Calculated properties

With DD-r2SCANH with spin-orbit coupling, we obtain for Ba1 C2 N2 S2 (#15) a difference between the lowest direct and fundamental band gaps (E_dir − E_g) in DD-r2SCANH of 0.00 eV. Calculations on InGaO3 II with DD-r2SCANH with spin-orbit coupling yield a difference between the lowest direct and fundamental band gaps (E_dir − E_g) in DD-r2SCANH of 0.22 eV. With DD-r2SCANH, we obtain for olivine-type Mg2SiS4 (Pnma) a difference between the lowest direct and fundamental band gaps (E_dir − E_g) in DD-r2SCANH of 0.00 eV. With DD-r2SCANH, we obtain for Mg(ClO4)2·2H2O (C2/m) a difference between the lowest direct and fundamental band gaps (E_dir − E_g) in DD-r2SCANH of 0.03 eV. With DD-r2SCANH with spin-orbit coupling, we obtain for As1 Cu1 Ga2 Te2 (#119) a difference between the lowest direct and fundamental band gaps (E_dir − E_g) in DD-r2SCANH of 0.00 eV. With DD-r2SCANH with spin-orbit coupling, we obtain for Ba1 S1 Se2 (#4) a difference between the lowest direct and fundamental band gaps (E_dir − E_g) in DD-r2SCANH of 0.04 eV. Calculations on raspite (PbWO4) (#14) with DD-r2SCANH with spin-orbit coupling yield a difference between the lowest direct and fundamental band gaps (E_dir − E_g) in DD-r2SCANH of 0.03 eV. Calculations on Ga3AlP4 (I-42m) with DD-r2SCANH with spin-orbit coupling yield a difference between the lowest direct and fundamental band gaps (E_dir − E_g) in DD-r2SCANH of 0.04 eV.